Simulation summary

crystal & symmetry & case & theory & result & expt. \\
\hline
PtTaAs2Br2 & Pm, #6 & - & PBE+D3(BJ) & lattice parameter a 5.914 Å; b-axis length 3.260 Å; c-axis lattice parameter 7.461 Å; density 8.508 g/cm3; mean NN distance 2.581 Å; cell angle beta (conventional cell) 111.5 ° & - \\
Pd3CoGe2Si2 & P4mm, #99 & - & PET-OMat-S (machine-learned potential) & min. optical phonon freq. at Γ (imag. as negative) 39.32 cm-1 & - \\
HfZr3Si2Ge2 & Pm & on the lattice of HfTi3Si2Ge2 & PBE & mean NN distance 2.548 Å; mean Zr-site bond distance (CN = 7) 2.702 Å & - \\
rutile TiO2 & P42/mnm & +2% uniaxial strain along [100], other dimensions held & PBEsol & min. optical phonon freq. at Γ (imag. as negative) -58.92 cm-1; mean high-frequency relative permittivity 7.943; polarization-averaged long-wavelength refractive index 2.818 & unstrained TiO2 (rutile, P42/mnm): electronic permittivity 7.37 (weighted mean over directions), refractive index 2.7 (pigment) \\